Calculated properties

Calculations on CH₃C(O)CC(CH)O* → CH₂C(O)CC(CH)O* + H* on Mo(110) with RPBE//rev-vdW-DF2 yield an ETS − EIS, with the adsorbed reactant as initial state of 1.00 eV.
Calculations on the reaction SiI* → I* + Si* on Si-terminated C49-TiSi2(021) (axes a < c < b) with RPBE//rev-vdW-DF2 (remark: the barrier may be too low, as DFT didn't follow the whole path) yield an ETS − EIS, with the adsorbed reactant as initial state of 0.48 eV.
Calculations on the reaction Cu(P(CH3)3)* → Cu* + P(CH3)3* on Al-terminated θ-CuAl2(001) precovered with 10.9 Al per nm² (1.46 nm² cell) with rev-vdW-DF2 (remark: this method missed its lab check on clean surfaces' barriers) yield an ETS − EIS, with the adsorbed reactant as initial state of 0.71 eV, an Ea of the reverse step, with the products adsorbed apart as the reference of 0.64 eV and a transition-state energy relative to that on the clean surface, both referenced to the gas phase of -0.46 eV.
Calculations on the reaction Al(CH3CH(CH2)CH3)2(dmap)* → Al(CH3CH(CH2)CH3)(dmap)* + CH3CH(CH2)CH3* on Al/Ni-terminated NiAl(110) (dmap: 1-dimethylamino-2-propoxide) with rev-vdW-DF2 (remark: this method missed its lab check) yield an ETS − EIS, with the adsorbed reactant as initial state of 0.45 eV and an apparent activation energy relative to the gas-phase reactant of -1.38 eV.
With r²SCAN+rVV10//rev-vdW-DF2, we obtain for AlH(CH₃)I(ads) → AlH(CH₃)(ads) + I(ads) on Al-terminated Al₃Ti(110) (remark: the same calculation in rev-vdW-DF2 missed its lab check) an ETS − EIS, with the adsorbed reactant as initial state of 0.08 eV and an apparent activation energy relative to the gas-phase reactant of -2.03 eV.
With r²SCAN+rVV10//rev-vdW-DF2, we obtain for CH₂CHCHC* → CHCHCHC* + H* on Ir(111) (remark: the same calculation in rev-vdW-DF2 missed its lab check) an ETS − EIS, with the adsorbed reactant as initial state of 0.43 eV.
Calculations on the reaction RuH2(PF3)3* → RuH(PF3)3* + H* on Al-terminated RuAl(100) with r²SCAN+rVV10//rev-vdW-DF2 (remark: the same calculation in rev-vdW-DF2 missed its lab check) yield an ETS − EIS, with the adsorbed reactant as initial state of 0.16 eV.
Calculations on the reaction HCOOH* → CHOH* + O* on Rh(111) with optB88-vdW//rev-vdW-DF2 (remark: the same calculation in rev-vdW-DF2 missed its lab check) yield an ETS − EIS, with the adsorbed reactant as initial state of 1.04 eV and an apparent activation energy relative to the gas-phase reactant of 0.27 eV.
Calculations on the reaction CH2NH* → CHNH* + H* on Al/Co-terminated CoAl(110) with r²SCAN+rVV10//rev-vdW-DF2 (remark: the same calculation in rev-vdW-DF2 missed its lab check; the slab's lower magnetic state isn't used) yield an ETS − EIS, with the adsorbed reactant as initial state of 0.07 eV and an apparent activation energy relative to the gas-phase reactant of -2.30 eV.
Calculations on the reaction Ru(dmpd)2* → Ru(CH3C(CH)CHC(CH2)CH3)(dmpd)* + H* on Ru(0001) precovered with 10.1 H per nm² (1.59 nm² cell, dmpd: 2,4-dimethylpentadienyl) with RPBE//rev-vdW-DF2 (remark: the barrier may be too high, as the path starts above the reactants' lowest state; the search may have missed a lower arrangement of the layer; only an estimate, as no saddle converged; the reactant is unbound in this method, so this means little) yield an ETS − EIS, with the adsorbed reactant as initial state of 1.17 eV.
Calculations on HCHO(ads) → CH₂(ads) + O(ads) on Al-terminated Al₃Ta(110) with optB88-vdW//rev-vdW-DF2 (remark: the same calculation in rev-vdW-DF2 missed its lab check) yield an ETS − EIS, with the adsorbed reactant as initial state of 0.22 eV and an apparent activation energy relative to the gas-phase reactant of -1.44 eV.
With RPBE//rev-vdW-DF2, we obtain for the reaction Ta(HBr)N* → TaN* + HBr* on N-terminated ε-TaN(10-11) (remark: further bonds break past the saddle) an ETS − EIS, with the adsorbed reactant as initial state of 0.99 eV.
With rev-vdW-DF2, we obtain for scission of surface-bound CHC into surface-bound CH and a carbon adatom on the Al/Sc termination of Al₃Sc(111) (remark: this method missed its lab check) an ETS − EIS, with the adsorbed reactant as initial state of 1.13 eV.
Calculations on CH₃CHCHC* → CH₃CCHC* + H* on Co(0001) with rev-vdW-DF2 (remark: this method missed its lab check) yield an ETS − EIS, with the adsorbed reactant as initial state of 0.43 eV.
With RPBE//rev-vdW-DF2, we obtain for ligand loss from Ni(acac)(CH₃C(O)CHC(CH₂)O)* to give Ni(acac)* and CH₃C(O)CHC(CH₂)O* on Ni(111) (acac: acetylacetonate) an ETS − EIS, with the adsorbed reactant as initial state of 0.63 eV.
Calculations on the reaction Ni(EtCp)2* → Ni(EtCp)* + (EtCp)* on Ni/Si-terminated NiSi(111) with rev-vdW-DF2 (remark: this method missed its lab check; only an estimate, as no saddle converged) yield an ETS − EIS, with the adsorbed reactant as initial state of 0.76 eV and an apparent activation energy relative to the gas-phase reactant of -1.39 eV.